Simulation summary

According to DFT-r2SCAN, CGaTa$_{2}$ MAX phase (+2.4% uniaxial strain along [1-100]) has a density of states within about 0.2 eV of the Fermi level of 0.387 states/eV per atom, an energy relative to the unstrained cell of 6.407 meV/atom and a uniaxial stress, positive in tension of 5.906 GPa. At the DFT-r2SCAN level, Ga$_{4}$InP$_{2}$Sb$_{3}$ in R3m shows a volume of 26 Å³/atom.